Computed values

ordered Sn1.5Si1.5P4 (P-6, hexagonal), 1 GPa
functional: rSCAN
theoretical band-gap energy: 0.00 eV

ordered ReS1.5Se0.5, two-dimensional crystal
functional: hybrid DFT (HSE06)
theoretical band-gap energy: 0.00 eV

KMoOS (R3m, rhombohedral)
functional: DFT-PBEsol
theoretical band-gap energy: 0.00 eV

ordered Sc0.5Ga0.5N (P3m1, trigonal)
functional: DFT-PBE
theoretical band-gap energy: 2.05 eV

Li7TaAs4 (C2/c)
functional: DFT (r2SCAN)
theoretical band-gap energy: 1.89 eV

layered LiCoO2 (R-3m)
functional: DFT-PBE
remark: doubtful
theoretical band-gap energy: 1.11 eV

Sr2TiMnO6 (Fm-3m)
functional: DFT-PBE
remark: not the ground state
theoretical band-gap energy: 0.95 eV

F4FeMn (Cmmm, orthorhombic)
functional: DFT-PBE
theoretical band-gap energy: 0.31 eV